r2SCAN meta-GGA run on tetragonal W3Si2 in P4/mbm, lattice fixed to that of Nb3Si2 finished: D(E) averaged from about 0.2 eV below to about 0.2 eV above EF = 0.623 states/eV per atom, VRH shear modulus G = 57.89 GPa, isotropic Young's modulus in the Voigt–Reuss–Hill (VRH) scheme = 155.2 GPa, C11 = 227.6 GPa, C12 = 145.4 GPa, C13 = 132.3 GPa
DFT (PBEsol) run on tetragonal Ti5WMn4 in P4/mmm, P = 4 GPa finished: D(E) averaged from about 0.2 eV below to about 0.2 eV above EF = 1.123 states/eV per atom
OFR2 run on tetragonal TaMnPd6 in P4/mmm, P = 10 GPa finished: D(E) averaged from about 0.2 eV below to about 0.2 eV above EF = 0.315 states/eV per atom, DOS spin polarization near EF = 25.56 %, highest spin moment of any atom = 4.009 μ_B
DFT (PBEsol) run on cubic Hf4BN3 in Pm-3m finished: D(E) averaged from about 0.2 eV below to about 0.2 eV above EF = 0.278 states/eV per atom, VRH shear modulus G = 180.2 GPa, isotropic Young's modulus in the Voigt–Reuss–Hill (VRH) scheme = 439.1 GPa, C11 = 566.3 GPa, C12 = 107.1 GPa, C44 = 153.1 GPa
LDA (VWN) run on Ti3Zn in I4/mmm finished: D(E) averaged from about 0.2 eV below to about 0.2 eV above EF = 0.987 states/eV per atom, average Fermi velocity = 2.094 10⁵ m/s
DFT-LDA run on Zr2AlO in P63/mmc, on the lattice of Ti2AlO finished: D(E) averaged from about 0.2 eV below to about 0.2 eV above EF = 0.539 states/eV per atom
r2SCAN meta-GGA run on tetragonal BaNiPdP4 in I-4m2, uniaxial [100] strain of -0.5% finished: D(E) averaged from about 0.2 eV below to about 0.2 eV above EF = 0.351 states/eV per atom, ΔE vs. the undeformed cell = -0.073 meV atom⁻¹, uniaxial stress (+ tensile, − compressive) = 0.108 GPa
rVV10 run on orthorhombic CoMnO2F2 in Cmmm (remark: not the ground state) finished: D(E) averaged from about 0.2 eV below to about 0.2 eV above EF = 0.725 states/eV per atom, DOS spin polarization near EF = 30.75 %, highest spin moment of any atom = 3.230 μ_B
DFT-LDA run on tetragonal ordered FeS0.25Te0.75 in P4mm, +1.5% isotropic strain within the (001) plane finished: D(E) averaged from about 0.2 eV below to about 0.2 eV above EF = 0.859 states/eV per atom, DOS spin polarization near EF = 6.13 %, highest spin moment of any atom = 2.017 μ_B
DFT (PBEsol) run on MoZn in I4/mmm, +2% biaxial strain in the (100) plane, other dimensions held finished: D(E) averaged from about 0.2 eV below to about 0.2 eV above EF = 0.393 states/eV per atom, ΔE vs. the undeformed cell = 14.36 meV atom⁻¹, half-trace of the in-plane stress tensor (compression negative) = 7.462 GPa
r2SCAN meta-GGA run on hexagonal VRu7 in P-6m2 finished: D(E) averaged from about 0.2 eV below to about 0.2 eV above EF = 0.980 states/eV per atom, VRH shear modulus G = 183.9 GPa, isotropic Young's modulus in the Voigt–Reuss–Hill (VRH) scheme = 463.1 GPa, C11 = 557.6 GPa, C12 = 203.3 GPa, C13 = 185.7 GPa
DFT (PBEsol) run on tetragonal NiPd2Fe in P4/mmm, +1% isotropic strain within the (001) plane finished: D(E) averaged from about 0.2 eV below to about 0.2 eV above EF = 0.848 states/eV per atom, average Fermi velocity = 2.786 10⁵ m/s, DOS spin polarization near EF = -65.79 %, highest spin moment of any atom = 3.152 μ_B, magnetocrystalline anisotropy energy E_MCA (positive favors an easy axis) = -0.051 meV atom⁻¹, magnetocrystalline anisotropy energy density (positive for an easy axis) = -0.629 MJ/m³
r2SCAN meta-GGA run on NiAs-type NbS in P63/mmc, at 5 GPa finished: D(E) averaged from about 0.2 eV below to about 0.2 eV above EF = 0.640 states/eV per atom, average Fermi velocity = 5.444 10⁵ m/s
r2SCAN meta-GGA run on hexagonal nickel cyanamide in P63/mmc (remark: not the ground state; doubtful) finished: D(E) averaged from about 0.2 eV below to about 0.2 eV above EF = 0.339 states/eV per atom
BLYP run on tetragonal MgTaPt6 in P4/mmm finished: D(E) averaged from about 0.2 eV below to about 0.2 eV above EF = 0.544 states/eV per atom
DFT-LDA run on orthorhombic ZnSnSeTe in Amm2 finished: D(E) averaged from about 0.2 eV below to about 0.2 eV above EF = 0.421 states/eV per atom, average Fermi velocity = 6.440 10⁵ m/s
DFT-LDA run on trigonal NbCo2Cu3Al2 in P3m1 finished: D(E) averaged from about 0.2 eV below to about 0.2 eV above EF = 0.671 states/eV per atom
r2SCAN-L run on hexagonal VNbCo6 in P-6m2, lattice fixed to that of VCrCo6 finished: D(E) averaged from about 0.2 eV below to about 0.2 eV above EF = 0.777 states/eV per atom
WC run on VC in P63/mmc, started as NiAs type finished: D(E) averaged from about 0.2 eV below to about 0.2 eV above EF = 0.782 states/eV per atom, average Fermi velocity = 2.678 10⁵ m/s
r2SCAN meta-GGA run on Pb2TiTaO6 in P4/mmm finished: D(E) averaged from about 0.2 eV below to about 0.2 eV above EF = 0.248 states/eV per atom, DOS spin polarization near EF = 55.75 %, highest spin moment of any atom = 0.610 μ_B
vdW-DF-cx run on Sn3ZnS4 in R-3m finished: D(E) averaged from about 0.2 eV below to about 0.2 eV above EF = 0.075 states/eV per atom
r2SCAN meta-GGA run on tetragonal NpCr2Ge2 in I4/mmm finished: D(E) averaged from about 0.2 eV below to about 0.2 eV above EF = 2.124 states/eV per atom, DOS spin polarization near EF = 81.91 %, highest spin moment of any atom = 3.818 μ_B
HSE12 run on tetragonal LaPtPb2Si in I4mm finished: D(E) averaged from about 0.2 eV below to about 0.2 eV above EF = 0.234 states/eV per atom
r2SCAN meta-GGA run on Ti2Nb3Ru5 in P4/mmm finished: D(E) averaged from about 0.2 eV below to about 0.2 eV above EF = 0.877 states/eV per atom